Computed values

| compound | symmetry | method | remark | formation energy [eV atom⁻¹] |
|---|---|---|---|---|
| tetragonal BaGeAs2 | I-42d, no. 122 | GAM | doubtful: it includes the strain energy of another functional's geometry | -0.37 |